* Ti2CO2 (I-4m2), at 2 GPa: PBE lowest zone-center optical phonon frequency (negative if imaginary) 166.1 cm-1
* Sb2GaAlN4 (P3m1): PBE (remark: doubtful: it includes the strain energy of another functional's geometry) ΔHf 0.08 eV atom⁻¹
* Co3Ge2S2 (R-3m), uniaxial strain ε = -2.4% along [0001]: PBEsol DOS within ~0.2 eV of EF 0.581 states/eV per atom, spin polarization ratio near the Fermi energy 17.46 %, maximum local spin moment 0.205 Bohr magnetons, E_strain 5.317 meV/atom, uniaxial tensile stress (negative in compression) -5.712 GPa
* GeSSe, 2D form, strained +2% along both in-plane axes: HSE06+D3(BJ) computed band gap Eg 0.88 eV